Calculated properties

a learned potential, Reuss's bound at 300 K, on a structure that the potential relaxed and DFT didn't predicts that cubic MgIr2Ga [Fm-3m] has a Reuss bulk modulus at 300 K from a machine-learning interatomic potential of 198 GPa.
a learned potential, Reuss's bound at 300 K, on a structure that the potential relaxed and DFT didn't predicts that orthorhombic V5B3C [Cmcm] has a Reuss bulk modulus at 300 K from a machine-learning interatomic potential of 244.5 GPa.
PET-OMat, Reuss's bound at 300 K, on a structure that the potential relaxed and DFT didn't gives trigonal ErAlMoO6 [P312] a Reuss bulk modulus at 300 K from a machine-learning interatomic potential of 148.9 GPa.
PET-OMAD, Reuss's bound at 300 K (on a structure that the potential relaxed and DFT didn't) gives NbSiAs [P4/nmm] a Reuss bulk modulus at 300 K from a machine-learning interatomic potential of 139 GPa.
a learned potential, Reuss's bound at 300 K, on a structure that the potential relaxed and DFT didn't gives orthorhombic Hf3Ir2Si3 [Cmcm] a Reuss bulk modulus at 300 K from a machine-learning interatomic potential of 198.9 GPa.
PET-OMAD, Reuss's bound at 300 K (on a structure that the potential relaxed and DFT didn't) gives K2CdSnS4 [P2/m] a Reuss bulk modulus at 300 K from a machine-learning interatomic potential of 41 GPa.
a learned potential, Reuss's bound at 300 K, on a structure that the potential relaxed and DFT didn't predicts that tetragonal LiZn12 [I4/mmm] has a Reuss bulk modulus at 300 K from a machine-learning interatomic potential of 60.7 GPa.
a learned potential, Reuss's bound at 300 K, on a structure that the potential relaxed and DFT didn't predicts that hexagonal Hf5Ga3H [P63/mcm] has a Reuss bulk modulus at 300 K from a machine-learning interatomic potential of 124.3 GPa.
a learned potential, Reuss's bound at 300 K, on a structure that the potential relaxed and DFT didn't gives hexagonal Zr5Ir3H [P63/mcm] a Reuss bulk modulus at 300 K from a machine-learning interatomic potential of 171.3 GPa.
PET-OMAD, Reuss's bound at 300 K, on a structure that the potential relaxed and DFT didn't predicts that hexagonal NaHgSb [P63mc] has a Reuss bulk modulus at 300 K from a machine-learning interatomic potential of 36.8 GPa.
a learned potential, Reuss's bound at 300 K, on a structure that the potential relaxed and DFT didn't gives hexagonal Mo2P3 [P-6m2] a Reuss bulk modulus at 300 K from a machine-learning interatomic potential of 166.3 GPa.
a learned potential, Reuss's bound at 300 K, on a structure that the potential relaxed and DFT didn't gives orthorhombic Ca3Au4Zn2Ga5 [Immm] a Reuss bulk modulus at 300 K from a machine-learning interatomic potential of 73 GPa.